Calculated properties

[BLYP+D3(BJ)] C16H48Ge4In2P2 in P-1: theoretical smallest direct gap = 3.824 eV
[MACE-MPA-0 (machine-learned potential)] Ni4Cu3Zn in I4/mmm, (100) in-plane biaxial strain of -2.4%: energy relative to the unstrained cell = 14.24 meV/atom, mean in-plane stress, positive in tension = -8.709 GPa
[SevenNet-l3i5 (machine-learned potential)] Nb5V2 in I4/mmm, (001) in-plane biaxial strain of -3.6%: volume = 16.6 Å³/atom
[r2SCAN] CuAlO2 in C2: theoretical band gap = 0.50 eV
[HSE06] Sr2LiAl7 in P-4m2: formation energy = -0.25 eV/atom
[PBEsol] NbMnFe in Imma: volume = 12.5 Å³/atom
[PBEsol] Zn3In3Si2TaO14 in P321: theoretical smallest direct gap = 1.966 eV
[LDA] MnRh2WO8 in Cmmm, (100) in-plane biaxial strain of -3.6%: density of states within about 0.4 eV of the Fermi level = 0.447 states/eV per atom, spin polarisation near the Fermi level = 7.00 %, largest spin moment on one atom = 2.251 μB
[rev-vdW-DF2] HfNbPtS6 in P3m1: volume = 20.0 Å³/atom
[PBEsol] ScGaO3 in R-3, lattice parameters set to ScAlO3 values: lowest optical phonon at the zone centre (negative if imaginary) = 189.1 cm⁻¹, mean electronic relative permittivity = 4.569, long-wavelength refractive index (mean over directions) = 2.138, birefringence (extraordinary less ordinary index) = -0.176
[r2SCAN] Ba3ZnSe4 in R-3c, -0.8% uniaxial strain along [0001]: median energy of the optical transitions = 5.938 eV, energy relative to the unstrained cell = 0.432 meV/atom, uniaxial stress, positive in tension = -0.473 GPa
[PBEsol] Th3P4-type U3Sb4, (111) in-plane biaxial strain of +0.8%: largest spin moment on one atom = 1.864 μB, energy relative to the unstrained cell = 1.418 meV/atom, mean in-plane stress, positive in tension = 1.115 GPa [measured: unstrained U3Sb4 (Th3P4 type, I-43d): ordered moment 1.72 μB (for U, U1-4 sites, net moment along [001])]
[r2SCAN] ordered Sn0.5Si0.125Ge0.375 in Pmm2: volume = 28.3 Å³/atom
[TASK] InBiSe2 in R3m: hole mass (harmonic mean over directions) = 0.213 m_e
[HSE06] Ni5GaP in P4/mmm, lattice parameters set to Pd5GaP values: bulk modulus = 31 GPa
[r2SCAN] TiNi5 in Cmmm, (001) in-plane biaxial strain of +0.75%: density of states within about 0.2 eV of the Fermi level = 1.044 states/eV per atom, energy relative to the unstrained cell = 0.941 meV/atom, mean in-plane stress, positive in tension = 1.792 GPa
[HSE06] LaAlF6 in Fm-3m, +1% [110] uniaxial strain: theoretical smallest direct gap = 9.257 eV, energy relative to the unstrained cell = 0.278 meV/atom, uniaxial stress, positive in tension = 0.507 GPa
[HSE06] YLuAl2O6 in P-3m1, +2% strain along the [1-100] axis, no transverse cell relaxation: theoretical smallest direct gap = 5.558 eV
[r2SCAN] TaTi3C2Si2 in Pmm2, at a pressure of 9 GPa: volume = 13.2 Å³/atom
[PBEsol] VTaSiC3 in P3m1, -0.5% [1-100] uniaxial strain: density of states within about 0.2 eV of the Fermi level = 0.463 states/eV per atom, energy relative to the unstrained cell = 0.290 meV/atom, uniaxial stress, positive in tension = -1.435 GPa
[SevenNet-0 (machine-learned potential)] Sr3ScPt4 in P4/mmm: lowest optical phonon at the zone centre (negative if imaginary) = 26.74 cm⁻¹
[r2SCAN-L] ZrV2SnSe8 in P-3m1, no spin: density of states within about 0.4 eV of the Fermi level = 0.619 states/eV per atom
[r2SCAN] NaClF6 in R-3m: hole mass (harmonic mean over directions) = 3.756 m_e
[r2SCAN] MgNb2O5 in Cmcm: onset of strong absorption (10 per μm) = 0.893 eV, reflectance at 589 nm = 20.45 %, refractive index at 589 nm = 2.399, extinction coefficient at 589 nm = 0.713, refractive index at 193 nm = 1.991, extinction coefficient at 193 nm = 1.092
[PBEsol] AuIn2 in Pnma, (100) in-plane biaxial strain of +0.8%: theoretical band gap = 0.00 eV [measured: unstrained AuIn2 (Fm-3m): band gap 0 eV (a metal, no gap)]
[MACE-MPA-0 (machine-learned potential)] BaCu2Ga2 in P4/nmm: lowest optical phonon at the zone centre (negative if imaginary) = 15.15 cm⁻¹
[PET-OMAD-S (machine-learned potential)] Pb4MgS5 in I4: formation energy = -0.71 eV/atom
[rev-vdW-DF2+U] GdAu6Si2 in P4/mmm: magnetic moment = 0.79 μB/atom
[WC] Ca3Zn3Hg in Imm2: formation energy = -0.30 eV/atom
[optPBE-vdW] HgTe (mercury telluride) in P6_3/mmc: density of states within about 0.2 eV of the Fermi level = 0.605 states/eV per atom
[PBEsol] MnCrAl6 in P4/mmm: volume = 13.9 Å³/atom
[GFN1-xTB (tight binding)] 1T-niobium disulfide: density of states within about 0.2 eV of the Fermi level = 1.103 states/eV per atom, mean Fermi velocity = 2.097 10⁵ m/s, energy relative to the R3m structure = 12.75 meV/atom